Compound	Space group	System	Method	Remark	Result
Hf3ZrSe8	C2/m	-	PET-OMat-S+D3(BJ) (machine-learned potential)	-	volume 24.3 Å³/atom
ScGaO$_3$	C2/m, No. 12	sheared by +1.12% between the [001] and [010] axes	DFT-PBEsol	-	average nearest-neighbour interatomic distance 1.888 Å; d$_{min}$(Ga–first shell) 1.837 Å; longest Ga–neighbour distance in the first coordination sphere 1.866 Å
Al2NP	P3m1	+2.4% biaxial strain in the (0001) plane	DFT-PBEsol	-	strain perpendicular to the (0001) plane -1.229 %
MnFe$_5$	P2/m, No. 10	(010) in-plane biaxial strain of +1%, no out-of-plane cell relaxation	DFT-PBEsol	-	average nearest-neighbour interatomic distance 2.418 Å; d$_{min}$(Mn–first shell) 2.418 Å; longest Mn–neighbour distance in the first coordination sphere 2.428 Å
Pb2SSe	Pmn21	on the lattice of Sn2SSe	rev-vdW-DF2	-	average nearest-neighbour interatomic distance 2.847 Å; ⟨d⟩ from the Pb site to its 3 NNs 2.923 Å
KLaSn$_2$O$_6$	P4/mmm, No. 123	-	MACE-MPA-0 (machine-learned potential)	without LO-TO splitting	highest optical phonon frequency at Γ 705 cm^-1
Fe3CoPt4	C2/m	-	PET-OMat-S (machine-learned potential)	-	volume 13.9 Å³/atom
Si3As4	I-43d	-	DFT-PBEsol	-	density 4.450 g/cm³; average nearest-neighbour interatomic distance 2.394 Å; a 8.306 Å; ⟨d⟩ from the As site to its 3 NNs 2.394 Å